DFT results

| compound | system | method | remark | shortest Rh–Si distance around Rh (×3) [Å] | harmonic rhodium–silicon stretch constant for the 3 closest silicon atoms [eV/Å²] | Rh–Si distance (4th nearest Si atom) [Å] | spring constant along the line from rhodium to the 4th closest silicon atom [eV/Å²] |
|---|---|---|---|---|---|---|---|
| zinc-blende Ge0.5Si0.5 | Rh at the Ge position, ordered structure, neutral charge state with 1 unpaired electron | DFT-r2SCAN | rough, as its electronic state depends on the k-points | 2.30 | 8.9 | 2.33 | 8.4 |